Computed values

SnSiO4 (space group #5), +1.2% biaxial strain in the (010) plane
functional: GGA-PBE
lattice constant a: 9.253 Å
lattice constant b: 5.239 Å
lattice constant c: 9.285 Å
density: 3.112 g/cm³
mean distance to the nearest neighbour: 1.770 Å
shortest distance from Si to its first shell of neighbours: 1.631 Å

PbCd3Se2Te2 (space group #6)
functional: GGA-PBE
calculated band gap: 0.97 eV